DFT (r2SCAN) gives sodium zinc orthosilicate (space group Pc) ((001) in-plane biaxial strain of +2.4%, no out-of-plane cell relaxation) a calculated band gap of 3.70 eV.
DFT (PBE) predicts that Cd2BiCl (space group R-3m) has a calculated band gap of 0.00 eV.
rev-vdW-DF2 gives ordered Mg0.5Zn0.5Cl2 (space group P-4m2) (under uniaxial strain of +1% in the [110] direction) a calculated band gap of 3.96 eV.
HSE06@PBE gives CsAuO2 (space group Cmcm) a calculated band gap of 3.42 eV.